Simulation summary

Task: estimate the RPBE on rescaled r²SCAN geometries result for an extra Cl atom in amorphous TiSi (mean over cells, without zero-point energy) (remark: not checked against measurements; one hop may have a higher saddle; a saddle's energy may be too low, if the glass itself settled; an unconverged hop may be higher; for H in metallic glasses such barriers are mostly above the measured ones; a learned potential made the glass).
Answer: per-atom permeation barrier relative to gaseous Cl2 2.47 eV

Q: What does r2SCAN meta-GGA give for an extra C atom in amorphous Ti35Al15N50 (in one cell, at the highest saddle of the easiest endless path, with nearby atoms N 1.41, N 1.41, Ti 2.08, Ti 2.24, Ti 2.51 Å away, without zero-point energy) (remark: not checked against measurements; the glass itself settled at a saddle, which makes this unsure; for H in metallic glasses such barriers are mostly above the measured ones; a learned potential made the glass)?
A: The activation energy for carbon permeation per atom, relative to diamond is 2.85 eV.

Q: What does PBEsol on rescaled r²SCAN geometries give for an excess carbon atom in a-Ti42C17N41 (in one cell, at the highest saddle of the easiest endless path, with nearby atoms N 2.03, Ti 2.05, Ti 2.08, Ti 2.10, Ti 2.21, N 2.27, Ti 2.30 Å away, without zero-point energy) (remark: not checked against measurements; an unconverged hop may be higher; exchange with the host's own atoms wasn't searched, and may be easier; for H in metallic glasses such barriers are mostly above the measured ones; a learned potential made the glass)?
A: The activation energy for carbon permeation per atom, relative to diamond is 3.50 eV.

Task: estimate the PBEsol on rescaled r²SCAN geometries result for an excess helium atom in a-Ta36Si14N50 (in one cell, at the highest saddle of the easiest endless path, with nearby atoms Si 1.85, N 1.93, N 2.03, Si 2.11, Ta 2.63, Ta 2.69 Å away, without zero-point energy) (remark: not checked against measurements; for H in metallic glasses such barriers are mostly above the measured ones; a learned potential made the glass).
Answer: permeation barrier per He atom with respect to He gas 2.51 eV